Within r2SCAN, the point defect Ga_Si (next to 1 Co, 3 Ni, 3 Si and 3 W) in WCo2Ni2Si7 [No. 160] (doped with 14.3% gallium) is found to have a density of states N(E) averaged over approximately EF ± 0.4 eV of 0.240 states/eV per atom.
WTi5C6 [No. 12] was studied in PBE, where its density of states N(E) averaged over approximately EF ± 0.4 eV equals 0.268 states/eV per atom.
Within r2SCAN, the point defect B_C (next to 6 Nb) in TiNb3Al2C2 [No. 156] (1/8 substitution) is found to have a density of states N(E) averaged over approximately EF ± 0.4 eV of 0.335 states/eV per atom.
The point defect Mn_Ti in Ti2AlC MAX phase [No. 194] (1/16 substitution) was studied in PBEsol, where its density of states N(E) averaged over approximately EF ± 0.4 eV equals 0.452 states/eV per atom, its spin polarization around the Fermi energy equals 5.64 %, its net spin magnetisation per cell equals 1.153 μB and its largest local spin magnetic moment μ_spin equals 0.981 μB.
The neutral point defect V_S (next to 3 Hf) in HfNbS4 [No. 164] (24-atom simulation cell) was studied in PBE+D3(BJ), where its density of states N(E) averaged over approximately EF ± 0.4 eV equals 0.523 states/eV per atom.
TiTaAl6 [No. 65] was studied in PBE, where its density of states N(E) averaged over approximately EF ± 0.4 eV equals 0.313 states/eV per atom.
Within r2SCAN+D3(BJ), the point defect Ga_Sn (site 2 of 4) in SnSTe [No. 156] (doped with 8.33% gallium) is found to have a density of states N(E) averaged over approximately EF ± 0.4 eV of 0.258 states/eV per atom.
The neutral point defect V_Al in AlWRu [No. 156] (27-atom simulation cell) was studied in r2SCAN, where its density of states N(E) averaged over approximately EF ± 0.4 eV equals 0.548 states/eV per atom.
Within LAK, the point defect I_S (4-fold site) in Co9S8 [No. 139] (1/16 substitution) is found to have a density of states N(E) averaged over approximately EF ± 0.4 eV of 0.494 states/eV per atom.
The neutral point defect V_O (next to 3 Pt) in IrPtO4 [No. 164] (24-atom simulation cell) was studied in PBE, where its density of states N(E) averaged over approximately EF ± 0.4 eV equals 0.421 states/eV per atom.
Al substituting for Si (site 5 of 7) in Co3Pt5GeSi7 [Pm] (14.3% Al) was studied in TPSS, where its density of states N(E) averaged over approximately EF ± 0.4 eV equals 0.245 states/eV per atom.
The point defect Al_Ge (site 5 of 5) in Sn3Ge5CSi3 [No. 156] (doped with 20% aluminum) was studied in r2SCAN+rVV10, where its density of states N(E) averaged over approximately EF ± 0.4 eV equals 0.180 states/eV per atom.
The neutral point defect V_C in YNi2B2C [No. 139] (30-atom simulation cell) was studied in r2SCAN+rVV10, where its density of states N(E) averaged over approximately EF ± 0.4 eV equals 0.391 states/eV per atom.
Within PBE+D3(BJ), CrVS4 [No. 187] is found to have a density of states N(E) averaged over approximately EF ± 0.4 eV of 0.358 states/eV per atom, a spin polarization around the Fermi energy of -9.86 % and a largest local spin magnetic moment μ_spin of 0.497 μB.
Ru3Ni [No. 187] (+1% biaxial strain in the (0001) plane) was studied in AM05, where its density of states N(E) averaged over approximately EF ± 0.4 eV equals 1.096 states/eV per atom.
Within LDA, a neutral Nb vacancy in TaNb2N3 [P-6m2] (24-atom cell) is found to have a density of states N(E) averaged over approximately EF ± 0.4 eV of 0.298 states/eV per atom.
LiFeP [P4/nmm] was studied in LDA, where its density of states N(E) averaged over approximately EF ± 0.4 eV equals 0.564 states/eV per atom.
Within r2SCAN, C15 NaAu2 is found to have a density of states N(E) averaged over approximately EF ± 0.4 eV of 0.242 states/eV per atom.
Within PBEsol, the point defect Co_Ni (next to 4 In and 8 Ni) in FeNi6In [No. 123] (doped with 8.33% cobalt) is found to have a density of states N(E) averaged over approximately EF ± 0.4 eV of 0.920 states/eV per atom, a spin polarization around the Fermi energy of -43.11 %, a net spin magnetisation per cell of 11.51 μB and a largest local spin magnetic moment μ_spin of 2.754 μB.
Zr3ScB2C4 [No. 38] was studied in r2SCAN, where its density of states N(E) averaged over approximately EF ± 0.4 eV equals 0.255 states/eV per atom and its formation energy referenced to the I4/mmm phases of Sc2BC2 and Zr2BC2 equals -22.17 meV per atom.
Within WC, In substituting for Zn (8-fold site) in V4Zn5 [I4/mmm] (6.67% In) (remark: doubtful: the average over energy may be far from the value at the Fermi level itself, and can even change the other way) is found to have a density of states N(E) averaged over approximately EF ± 0.4 eV of 0.622 states/eV per atom.
The point defect Ni_Co (site 1 of 2) in WMoCo6 [No. 187] (doped with 16.7% nickel) was studied in PBE, where its density of states N(E) averaged over approximately EF ± 0.4 eV equals 0.944 states/eV per atom, its spin polarization around the Fermi energy equals -5.18 %, its net spin magnetisation per cell equals 0.947 μB and its largest local spin magnetic moment μ_spin equals 0.287 μB.
Within r2SCAN, the neutral point defect V_W in WRuN [No. 129] (24-atom simulation cell) is found to have a density of states N(E) averaged over approximately EF ± 0.4 eV of 0.492 states/eV per atom.
Within TPSS, a neutral Si vacancy (site 1 of 4) in PbGeSi4 [P3m1] (24-atom cell) is found to have a density of states N(E) averaged over approximately EF ± 0.4 eV of 0.249 states/eV per atom.
Within PBEsol, the point defect In_Si in CoNiSi4 [No. 123] (-1% (001) epitaxial strain, dopant fraction 1/16) is found to have a density of states N(E) averaged over approximately EF ± 0.4 eV of 0.220 states/eV per atom.
Within PBEsol, the point defect S_P in Ga2NP [No. 156] (1/9 substitution) is found to have a density of states N(E) averaged over approximately EF ± 0.4 eV of 0.061 states/eV per atom.
The point defect Al_Pd in face-centered cubic Pd (1/27 substitution) was studied in vdW-DF-cx, where its density of states N(E) averaged over approximately EF ± 0.4 eV equals 1.521 states/eV per atom.
Within LDA, a neutral In vacancy (site 1 of 2) in In2GaSb3 [P3m1] (24-atom cell) is found to have a density of states N(E) averaged over approximately EF ± 0.4 eV of 0.374 states/eV per atom.
Within PBEsol, the point defect Ga_Si (next to 4 Ge) in Ge3Si2C [No. 156] (1/8 substitution) is found to have a density of states N(E) averaged over approximately EF ± 0.4 eV of 0.179 states/eV per atom.
Within PBEsol, a neutral F vacancy in CoTiF6 [Fm-3m] (32-atom cell) (remark: not the ground state) is found to have a density of states N(E) averaged over approximately EF ± 0.4 eV of 0.447 states/eV per atom, a spin polarization around the Fermi energy of -99.76 %, a net spin magnetisation per cell of 11 μB and a largest local spin magnetic moment μ_spin of 2.504 μB.
Within PBE, the neutral point defect V_O (next to 2 Ru) in K2RuMoO6 [No. 123] (30-atom simulation cell) is found to have a density of states N(E) averaged over approximately EF ± 0.4 eV of 0.364 states/eV per atom.
Within PBEsol, the point defect Pd_Au in delta-AuSn (doped with 25% palladium) is found to have a density of states N(E) averaged over approximately EF ± 0.4 eV of 0.339 states/eV per atom.